HSE06 hybrid DFT run on w-AlN, (Zr_Al–Y_Al) defect complex, -1 charge state, spin-1, near-Cs symmetry (remark: sensitive to the k-mesh) finished: total spin population on the Al atoms = 0.30 electrons, total spin population on the N atoms = 0.45 electrons, total spin population on the Y atoms = 0.34 electrons, total spin population on the Zr atoms = 0.91 electrons
DD-PBE0 on HSE06 geometries run on sapphire (Al₂O₃), (Oᵢ–Y_Al) defect complex, charge state +1, total spin 1/2, approximate point group C1 finished: total spin population on the Al atoms = 0.00 electrons, total spin population on the O atoms = 1.01 electrons, total spin population on the Y atoms = -0.01 electrons